First-principles data

compound, system, method, remark, total electron-impact ionization cross section at 10 eV [Å²], total electron-impact ionization cross section at 12 eV [Å²], total electron-impact ionization cross section at 15 eV [Å²], total electron-impact ionization cross section at 20 eV [Å²], total electron-impact ionization cross section at 30 eV [Å²], total electron-impact ionization cross section at 50 eV [Å²]
gaseous TeCl(OiPr), name: chloro(isopropoxo)tellurium, binary-encounter-Bethe (BEB) theory on Hartree-Fock orbitals with an ωB97M-V threshold, not checked against measurements, 0.464, 1.01, 2.58, 6.30, 11.6, 15.9
gaseous TiCl3(NH3), name: amminetrichlorotitanium, binary-encounter-Bethe (BEB) theory on Hartree-Fock orbitals with an ωB97M-V threshold, not checked against measurements; its ionization threshold is unsure; Hartree-Fock's electronic state may differ from DFT's, 0.164, 0.347, 2.18, 5.84, 10.7, 14.6